Calculated properties

| formula | space group | theory | softest optical mode frequency at q = 0 (negative if unstable) [cm^-1] | Tr(κL)/3 at 300 K [W/(m K)] | average κL at 300 K (isotopically pure) [W/(m K)] |
|---|---|---|---|---|---|
| Al₆PSb₅ | Pmm2 | r2SCAN meta-GGA | 52.67 | 28.73 | 29.32 |